Calculations on an O atom (bonded to 3 Ga; 2.31 Å from the defect) at interstitial H (charge -1; as H on metal; nearest metals Ga at 1.6 Å, Ga at 1.9 Å, Ga at 2.8 Å, Ga at 2.9 Å and Ga at 2.9 Å) in non-crystalline Ga2O3 with HSE06 on r²SCAN geometries (remark: such values missed their lab check; a learned potential made the glass; usually not the lowest form at this charge) yield a quadrupole coupling C_Q of ¹⁷O of 4.73 MHz.